First-principles data

At the PBEsol on r2SCAN geometries level, Ni migration by the vacancy mechanism in CoSi2 [Fm-3m] (on Co's site, paired with a vacancy of Co, rich limits set by the pure elements or spontaneous vacancies, ignoring other compounds) (remark: the same calculation in r2SCAN missed its lab check; an upper bound; diffusion in real samples may be far faster) shows an E_a for diffusion, equilibrium c_v, Co-rich of 4.93 eV and an E_a for diffusion, equilibrium c_v, Si-rich of 3.20 eV. According to optB86b-vdW on r2SCAN geometries, vacancy-mediated migration of Co in cubic NiAl [Pm-3m] (on Al's site, paired with a vacancy of Al, rich limits set by the pure elements or spontaneous vacancies, ignoring other compounds) (remark: the same calculation in r2SCAN missed its lab check; an upper bound; diffusion in real samples may be far faster) has an E_a for diffusion, equilibrium c_v, Ni-rich of 2.52 eV and an E_a for diffusion, equilibrium c_v, Al-rich of 3.59 eV. At the PBEsol on r2SCAN geometries level, vacancy-mediated migration of Mo in hexagonal TaSi₂ [P6₂22] (on Ta's site, paired with a vacancy of Ta, rich limits set by the pure elements or spontaneous vacancies, ignoring other compounds) (remark: the same calculation in r2SCAN missed its lab check; an upper bound; a lower path may be missing; diffusion in real samples may be far faster) shows an E_a for diffusion, equilibrium c_v, Ta-rich of 8.86 eV and an E_a for diffusion, equilibrium c_v, Si-rich of 7.11 eV. At the optB86b-vdW on r2SCAN geometries level, vacancy-mediated migration of Pd in cubic RuAl [Pm-3m] (on Ru's site, paired with a vacancy of Ru, rich limits set by the pure elements or spontaneous vacancies, ignoring other compounds) (remark: the same calculation in r2SCAN missed its lab check; diffusion in real samples may be far faster) shows an E_a for diffusion, equilibrium c_v, Ru-rich of 3.84 eV and an E_a for diffusion, equilibrium c_v, Al-rich of 2.59 eV.